First-principles data

With HSE, we obtain for a Ta substitutional on Ga in gallium arsenide GaAs (charge 0, spin 1, about Td symmetry, nucleus: As with 4 Ga at 2.45 to 2.46 Å, 6.2 Å from the atom with the most spin, mean of 12 alike) (remark: the isotropic part lacks core polarization; in a test radical the isotropic part was over 25% off the all-electron value) an isotropic part of the ⁷⁵As hyperfine interaction of 4.13 MHz and a ⁷⁵As dipolar hyperfine coupling A_dip (A∥ = A_iso + 2A_dip) of 0.39 MHz.